First-principles data

formula	symmetry	case	theory	remark	result
2H-MoS2	P63/mmc	Se on S's site next to Se on S's site, 2H polytype, at the measured lattice, charge 0, atom: Mo with 4 S at 2.40 Å and 2 Se at 2.51 Å, 2.5 Å from the defect	PBEsol ΔSCF on r2SCAN geometries	such values missed their lab check, which had only other elements	Mo 3d core-level binding energy shift from the defect-free crystal -0.14 eV
amorphous HfO2 on monolayer MoS2	-	Mo atom (bonded to 5 S at 2.37 to 2.40 Å; 2.3 Å from the defect's centre; 3.0 Å into the monolayer MoS2 from the other interface) at an S vacancy (charge -2; spin moment 2 μB; 1.5 Å into the monolayer MoS2 from the interface) in a stack	r2SCAN ΔSCF on HSE06+D3(BJ) geometries	atoms' shifts narrowly missed their lab check; one small model of the interface; the mean of any spin-split line	Mo 3d core-level shift relative to the same atom in the defect-free structure -1.39 eV
metal-insulator-metal stack (monoclinic HfO2(010), Mo(110) electrodes, O excess of 5.6 atoms/nm²)	-	Mo atom (bonded to 1 O at 2.15 Å and 10 Mo at 2.56 to 3.19 Å; 2.2 Å from the defect's centre; in the electrode's outer plane) at an O vacancy (1.7 Å into the monoclinic HfO2(010) from the electrode's outer plane) in a stack	PBEsol ΔSCF on r2SCAN geometries	atoms' shifts narrowly missed their lab check; one small model of the interface	Mo 3d core-level shift relative to the same atom in the defect-free structure -0.30 eV; Mo 3d core-level shift in the initial-state approximation, with respect to the same atom in the absence of the defect -0.33 eV; screening part of the defect-induced Mo 3d core-level shift (same atom, with vs. without the defect) 0.03 eV
Mo(110)/a-Al2O3/Mo(110) stack with 6.2 extra O atoms per nm²	-	Mo atom (bonded to 1 O at 2.08 Å, 1 H at 2.13 Å and 6 Mo at 2.58 to 3.20 Å; bonded to the added H; in the electrode's outer plane) at H on O's site (1.0 Å outside the electrode's outer plane) in a stack	LAK ΔSCF on r2SCAN geometries	atoms' shifts narrowly missed their lab check; one small model of the interface; the stack has a lower, rebuilt form	Mo 3d core-level shift relative to the same atom in the defect-free structure -0.19 eV